| Formula | Space group | Case | Method | Result |
|---|---|---|---|---|
| tetragonal H2Ra2Te(101) surface | No. 139 | 8.5 Å thick | TASK | ionisation energy 2.47 eV |
| Fe3Sn intermetallic | - | (10-10)-oriented film, ~9 Å thick | HSE03 | electronic density of states near the Fermi level (within about 0.2 eV) 0.322 states/eV per atom; spin polarisation in the vicinity of the Fermi level -34.52 %; maximum spin magnetic moment on a single atom 3.039 μ_B |